Computed values

1. clean GaN(0001)-(2×2) with Ga adatoms, neutral B atom on Ga's site, 1.05 nm² slab cell: r2SCAN+rVV10 mean length of the B atom's bonds to the host (in an adatom's place) 2.03 Å, mean length of the B atom's bonds to the host (in the top atomic layer (a site that bears an adatom)) 1.53 Å, mean length of the B atom's bonds to the host (in the top atomic layer (a threefold site)) 1.53 Å, mean length of the B atom's bonds to the host (in the third atomic layer) 1.65 Å, mean length of the B atom's bonds to the host (in the fifth atomic layer) 1.66 Å
2. clean Ge(001)-2×1, neutral B atom on Ge's site, 1.28 nm² cell: r2SCAN+rVV10 mean length of the B atom's bonds to the host (in the top atomic layer) 2.05 Å, mean length of the B atom's bonds to the host (in the third atomic layer (between the dimer rows)) 2.16 Å, mean length of the B atom's bonds to the host (in the third atomic layer (under a dimer row)) 2.12 Å, mean length of the B atom's bonds to the host (in the fourth atomic layer (between the dimer rows)) 2.16 Å, mean length of the B atom's bonds to the host (in the fourth atomic layer (under a dimer row)) 2.12 Å, mean length of the B atom's bonds to the host (in the sixth atomic layer) 2.14 Å